Computed values

[r2SCAN with HSE06 band edges] ScWN3 (space group P2_1/m, monoclinic), antisite N on the W sublattice: spectral width of the emission at T = 300 K (e⁻ capture, initial q = 0) = 0.48 eV
[r2SCAN with HSE06 band edges] wurtzite gallium(III) nitride (space group P6_3mc, hexagonal), Ti replacing Ga (remark: further charges may be stable): luminescence band width at 300 K for capture of a hole by the defect with charge 0 = 0.52 eV
[r2SCAN with HSE06 band edges] BaZn2Si2O7 (space group Cmcm, orthorhombic), vacant Zn site (remark: further charges may be stable): spectral width of the emission at T = 300 K (e⁻ capture, initial q = -1) = 0.79 eV
[r2SCAN with HSE06 band edges] ScAlTeO6 (space group P-31c, trigonal), Mg replacing Al (remark: further charges may be stable): spectral width of the emission at T = 300 K (e⁻ capture, initial q = 0) = 0.70 eV
[DD-RSH-CAM] A-lanthana, Mo replacing La: spectral width of the emission at T = 300 K (e⁻ capture, initial q = +3) = 0.80 eV
[r2SCAN+rVV10 with HSE06 band edges] K2GeAs2 (space group Ibam, orthorhombic), antisite As on the Ge sublattice: spectral width of the emission at T = 300 K (e⁻ capture, initial q = +1) = 0.31 eV
[r2SCAN with HSE06 band edges] RbTmO2 (space group R-3m, rhombohedral), antisite Rb on the Tm sublattice (remark: further charges may be stable): spectral width of the emission at T = 300 K (e⁻ capture, initial q = -1) = 0.57 eV
[r2SCAN with HSE06 band edges] Ca4MgSi2N6 (space group Fddd, orthorhombic), vanadium replacing Mg: luminescence band width at 300 K for capture of a hole by the defect with charge 0 = 0.63 eV